Computed values

Crystal; Space group; Case; Functional; Remark; Substitutional energy [eV]
Ag6InSb (silver indium antimonide); P-6m2, No. 187; Cu_Ag defect (site 1 of 2), substitution level 1/18; PET-OMAD-S (machine-learned potential); -; 0.3
CoPtGe4 (cobalt platinum germanide); R-3m, No. 166; Ga_Pt defect, substitution level 1/4; r2SCAN+rVV10; -; 1.9
Sc5Si3; P63/mcm; Cd substituting for Sc (15-fold site), 1 in 20; GGA-PBEsol; -; 1.4
Ir7Co; Fm-3m; Ni substituting for Co, 1 in 4; MACE-MPA-0 (machine-learned potential); -; 0.1
HfGeSiN4; Cm, No. 8; Ta_Hf defect (6-fold site), substitution level 1/4; r²SCAN; doubtful; 1.9
MoTe2 (molybdenum telluride); -; vanadium substitutional on Mo in a sheet, substitution level 1/12; r2SCAN+D3(BJ)-ATM; doubtful; 0.1
Y-Pd-Al compound YPdAl5; P4/mmm, No. 123; Zn_Pd defect, substitution level 1/4; r2SCAN+SOC; -; 2.7
MgCdZn2Se4 (magnesium cadmium zinc selenide); Cm, No. 8; As_Se defect (next to 1 Cd, 1 Mg and 2 Zn), substitution level 1/16; GGA-PBEsol; doubtful: it relaxed to a cell whose proportions differ from the given one's by over 8%; 2.3
C11b PdTi2; -; Au_Ti defect, substitution level 1/18; BEEF-vdW; -; 0.5
HgAgSBr; Pmma, No. 51; Te_S defect, substitution level 1/8; HSE; doubtful: it includes the strain energy of another functional's geometry; 0.1
HfTiSe3Te; P3m1; Bi substituting for Te, 1 in 4; r2SCAN+SOC; doubtful: it includes the strain energy of another functional's geometry; 1.4
L12 Pt3Ti; Pm-3m, No. 221; Au_Ti defect, substitution level 1/8; HSE; doubtful; 3.0
BaTi2HfO6 (barium titanium hafnium oxide); Pmn21, No. 31; Y_Ba defect, substitution level 1/4; r2SCAN+D3(BJ)-ATM; doubtful: it includes the strain energy of another functional's geometry; -0.5
SrSiO3; Pm-3m; Na substituting for Sr, 1 in 8; PET-OMAD-S (machine-learned potential); -; 3.6
CuBO2; I-42d; Pb substituting for B, 1 in 10; PET-OMat-S (machine-learned potential); -; 4.8
Mg7Sb (magnesium antimonide); P-6m2, No. 187; Ag_Mg defect (site 2 of 3), substitution level 1/42; rSCAN; doubtful: it includes the strain energy of another functional's geometry; -0.3
NbO; Pm-3m; Al substituting for Nb, 1 in 12; r²SCAN; -; 0.9
ReAgF6 (rhenium silver fluoride); R-3, No. 148; Fe_Re defect, substitution level 1/4; r²SCAN; -; 0.6
Pb4CdTe5 (lead cadmium telluride); C2/m, No. 12; Al_Pb defect (site 2 of 2), substitution level 1/12; GGA-PBEsol; -; 0.5
LiCl2; P-1; Na substituting for Li, 1 in 8; GGA-PBEsol; -; 0.2
C11b AlCr2; I4/mmm, No. 139; Cu_Cr defect, substitution level 1/18; GGA-PBEsol; -; 0.4
MgTe (magnesium telluride); F-43m, No. 216; Cl_Te defect, substitution level 1/16; BLYP; doubtful: it includes the strain energy of another functional's geometry; 0.8
MgSc2TaN4 (magnesium scandium tantalum nitride); P2/m, No. 10; Mo_Ta defect, substitution level 1/4; HSE; -; 2.2
In3Cu2Co2Sb3 (indium copper cobalt antimonide); P3m1, No. 156; Ru_Co defect (next to 1 Cu, 1 In and 6 Sb), substitution level 1/6; r2SCAN-L; doubtful: it includes the strain energy of another functional's geometry; -0.2